Q: What does PET-MAD-S 1.6+D3(BJ) (machine-learned potential) give for AgCuAl2Se4 in I-42m?
A: The formation energy per atom is -0.70 eV atom⁻¹.

Task: estimate the MS-PBEl result for ZrIn6 in Fm-3m.
Answer: formation energy per atom -0.15 eV atom⁻¹